RPBE run on W adatom on the Si-terminated (112) surface of C11b WSi2, surface atoms repositioned to the most stable arrangement identified in the cell of the ideal termination (remark: not checked against measurements; its lowest form is W on Si's site plus Si adatom; may depend on the cell's size; uses lower magnetic states in which it wasn't relaxed; this form of the face wouldn't be stable in equilibrium; may not be converged with the cell's size) finished: effective formation energy (against the bulk, stoichiometric crystal at 300 °C) = 2.24 eV